DFT (r2SCAN) gives La2SeF4 (R-3m, #166) a static dielectric constant ε_0 of 16. r2SCAN+rVV10 and PBEsol+U predicts that BaZnMnTe3 (Cmcm, #63) has a static dielectric constant ε_0 of 18. r2SCAN+U and HSE06 predicts that olivine MgCoSiO4 has a static dielectric constant ε_0 of 8. DFT (r2SCAN) predicts that Bi2O2S (P-3m1, #164) has a static dielectric constant ε_0 of 107. DFT (r2SCAN) gives BaB2S3O13 (Pnma) a static dielectric constant ε_0 of 6. r2SCAN+U and HSE06 gives AgMnPO4 (P-1, #2) a static dielectric constant ε_0 of 12. Measurements on Ba3NiTa2O9 (P-3m1) find a static permittivity of 23 (perovskite, ceramic, microwave, about 7 GHz). r2SCAN+U and HSE06 gives Ba3NiTa2O9 (P-3m1, #164) a static dielectric constant ε_0 of 26. r2SCAN+U and HSE06 predicts that SrNiF4 (P2_1/c, #14) has a static dielectric constant ε_0 of 8. DFT (r2SCAN) predicts that B6As (R-3m, #166) has a static dielectric constant ε_0 of 8. r2SCAN and r2SCAN+rVV10 gives CsBiSiS4 (P21/c) a static dielectric constant ε_0 of 17. r2SCAN and HSE06 predicts that Cu2VO3(AsO4) (Cm, #8) has a static dielectric constant ε_0 of 12. DFT (r2SCAN) predicts that Mg30CdZnO32 (P4/mmm, #123) has a static dielectric constant ε_0 of 11. DFT (r2SCAN) predicts that Lu11Y5O24 (C2, #5) has a static dielectric constant ε_0 of 13. r2SCAN+U and HSE06 gives Ba3Co3(TeO6)(PO4)2 (P321, #150) a static dielectric constant ε_0 of 11. r2SCAN and r2SCAN+rVV10 gives AuPS2 (Pm) a static dielectric constant ε_0 of 9. r2SCAN and HSE06 gives CsCr5S8 (C2/m) a static dielectric constant ε_0 of 12. r2SCAN and r2SCAN+rVV10 predicts that Cs3Sb2Br9 (P-3m1) has a static dielectric constant ε_0 of 11. DFT (r2SCAN) predicts that LiAuF4 (C2/c, #15) has a static dielectric constant ε_0 of 5. DFT (r2SCAN) gives Bi4O3(BO3)2 (P2_1/c, #14) a static dielectric constant ε_0 of 48. DFT (r2SCAN) predicts that RbMg(CO3)F (P-62m) has a static dielectric constant ε_0 of 6. r2SCAN+U and HSE06 gives Ga2CrSbO8 (Cmmm, #65) a static dielectric constant ε_0 of 49. r2SCAN and r2SCAN+rVV10 predicts that PbSbF7 (P-1, #2) has a static dielectric constant ε_0 of 19. DFT (r2SCAN) predicts that CsHSeO4 (P2_1/c, #14) has a static dielectric constant ε_0 of 6. DFT (r2SCAN) predicts that pyrite-type RuTe2 has a static dielectric constant ε_0 of 24. r2SCAN+U+rVV10 and HSE06 predicts that CrSO4·5H2O (P-1) has a static dielectric constant ε_0 of 6. r2SCAN and HSE06 gives Y2Cu2O5 (C2/m, #12) a static dielectric constant ε_0 of 16. r2SCAN and HSE06 predicts that Gd5Y3O12 (I2_12_12_1, #24) has a static dielectric constant ε_0 of 13. DFT (r2SCAN) predicts that BaMg3TiN4 (Cm) has a static dielectric constant ε_0 of 16. DFT (r2SCAN) gives Cu3ScS3 (R-3, #148) a static dielectric constant ε_0 of 20. Experimentally, Si (amorphous) has a static permittivity of 11.7 (hydrogenated a-Si:H). DFT (r2SCAN) gives Si (P2_1/m, #11) a static dielectric constant ε_0 of 12. DFT (r2SCAN) gives CuRhGeS4 (Imma) a static dielectric constant ε_0 of 16. r2SCAN+U and HSE06 gives NaCoPO4 (P2_1/c, #14) a static dielectric constant ε_0 of 5.